Simulation summary

r²SCAN gives AlInAuCa [C2/m, #12] a states at the Fermi level of 0.30 per eV per atom.

r²SCAN gives Zn12Cu5Ca2 [R-3m, #166] a plasma frequency of 4.65 eV, a rms Fermi velocity of 6.33 ×10⁵ m/s, a resistivity times mean free path of 15.7 ×10⁻¹⁶ Ω m², a lowest plasma frequency of 4.64 eV, a highest plasma frequency of 4.66 eV and a resistivity times mean free path along best axis of 15.3 ×10⁻¹⁶ Ω m².